The 119Sn Mössbauer spectrum of LaNi4Sn6 (Fmm2) was studied in r²SCAN, where its average Mössbauer isomer shift (IS) referenced to CaSnO$_{3}$ or SnO$_{2}$ equals 1.99 mm/s. Within r2SCAN+rVV10, the Mössbauer signal from 119Sn nuclei in Sn$_{3}$Sb$_{2}$Se (P2$_{1}$/c) is found to have an average Mössbauer isomer shift (IS) referenced to CaSnO$_{3}$ or SnO$_{2}$ of 2.82 mm/s. Within r²SCAN, the 119Sn Mössbauer spectrum of TiSn2 (Fddd) is found to have an average Mössbauer isomer shift (IS) referenced to CaSnO$_{3}$ or SnO$_{2}$ of 2.25 mm/s. Within r²SCAN, the Mössbauer signal from 119Sn nuclei in NiPtAu$_{2}$Sn$_{6}$ (P2$_{1}$/c) is found to have an average Mössbauer isomer shift (IS) referenced to CaSnO$_{3}$ or SnO$_{2}$ of 2.27 mm/s.